First-principles data

[r²SCAN] SrPdGa11 (C2/m): field gradient Vzz (Sr) = 3.91 ×10²¹ V/m², field gradient's asymmetry (Sr) = 0.45, quadrupole coupling size (Sr) = 28.8 MHz, highest NQR line (Sr) = 4.73 MHz
[r²SCAN] lithium palladium iridium oxide (Li4PdIrO6) (C2): electrons per atom (filled shells, Pd 4d) = 8.0, band centre from the valence band top (filled shells, Pd 4d) = -4.51 eV, electrons per atom (filled shells, Ir 5d) = 6.7, band centre from the valence band top (filled shells, Ir 5d) = -3.59 eV, electrons per atom (filled shells, O 2p) = 5.0, band centre from the valence band top (filled shells, O 2p) = -4.06 eV
[r²SCAN] CuTi4N2S (P-6m2): permittivity at 633 nm (ε1) = -1.5, permittivity at 633 nm (ε2) = 18
[HSE06] Er2OBr3 (C2/m) (remark: 4f levels left out): calculated least direct gap = 1.68 eV